{"compound": "rhombohedral lanthanum aluminium oxide", "space_group": "#167", "system": "bromine incorporated on the oxygen sublattice (Br(O))", "method": "DFT-r2SCAN", "Bader charge of the Br atom (defect charge +1) [e]": -0.76}